[GGA-PBE] GaSnC2 in R-3m, P = 7.5 GPa: electronic density of states near the Fermi level (within about 0.2 eV) = 0.448 states/eV per atom, avg. Fermi velocity vF = 6.318 10⁵ m/s
[PET-OMAD-S (machine-learned potential)] NbSiC2 in P3m1: elastic stiffness coefficient c44 = 36.39 GPa, VRH Poisson's ratio = 0.342, longitudinal sound velocity vl (polycrystalline) = 7.649 km s⁻¹, polycrystalline transverse sound velocity = 3.748 km s⁻¹, Debye temperature from elastic constants = 544.6 K
[GGA-PBEsol] MgCdZn2O4 in P3m1: bulk modulus B = 134 GPa
[PBE+D3(BJ)] TaWS4 in P-3m1, -1.2% biaxial strain in the (0001) plane: theoretical band gap = 0.00 eV
[LDA] ordered CdSe0.8Te0.2 in I-4m2: elastic stiffness coefficient c13 = 56.74 GPa, elastic stiffness coefficient c33 = 66.65 GPa, elastic stiffness coefficient c44 = 18.93 GPa, VRH Poisson's ratio = 0.400, longitudinal sound velocity vl (polycrystalline) = 3.640 km s⁻¹, polycrystalline transverse sound velocity = 1.486 km s⁻¹
[AM05] InSc2AlN4 in P-4m2: theoretical smallest direct gap = 1.755 eV
[PET-MAD-S 1.6 (machine-learned potential)] In3PAs2 in C2221: energy difference ΔE with respect to the I-4m2 ordered configuration = -2.238 meV atom⁻¹
[MACE-MPA-0 (machine-learned potential)] ordered CsBr0.5I0.5 in P4/mmm, -0.5% equibiaxial strain in (001): strain-induced change in total energy = 0.178 meV atom⁻¹, mean biaxial stress (tension positive) = -0.126 GPa